formula; space group; theory; result
orthorhombic RbVO2F; Pmm2, #25; r2SCAN+rVV10; calculated band-gap energy 1.0 eV
rhombohedral Gd3Al2C2N2; R-3m, #166; r²SCAN; ΔHf -1.0 eV per atom